DFT results

1. a free-standing (111) film of 6 cation layers cut from polar orthorhombic (Pca21) ZrO2, polar axis c, with 1 × (OH⁻ added on the positive face and H⁺ added on the negative face), doped with 1 Si for Zr per 46 Å² cell, dopants in the outermost cation layer at the polarization's positive face: r2SCAN+rVV10 (remark: not checked against measurements) solution energy with α-cristobalite consumed and monoclinic ZrO2 released 0.655 eV per Si